We ran r2SCAN on Ru2V3Nb in Cmmm and found that its unscreened Drude plasma energy is 4.60 eV, its lowest bare plasma energy over all polarisations is 4.15 eV, its lowest plasmon energy is 11.14 eV, its −ε′/ε″ (633 nm) is 0.02, its solar-weighted absorptance of an optically thick sample is 33 % and its visible transmittance T_vis at a film thickness of 10 nm is 11 %. When BaCs2I4 in C2/m is calculated with r²SCAN+rVV10, the E(VB) − E(VB−1) is 0.27 eV. We ran r2SCAN on NbPd9Bi2 in P4/mmm and found that its imaginary dielectric function ε2 (interband only) at 0.5 eV is 50, its imaginary dielectric function ε2 (interband only) at 0.75 eV is 53, its imaginary dielectric function ε2 (interband only) at 1 eV is 44, its imaginary dielectric function ε2 (interband only) at 1.25 eV is 39, its imaginary dielectric function ε2 (interband only) at 1.5 eV is 39 and its imaginary dielectric function ε2 (interband only) at 2 eV is 34. When Ti3CoCu2S8 in R-3m is calculated with r2SCAN, the bulk modulus B0 is 100 GPa.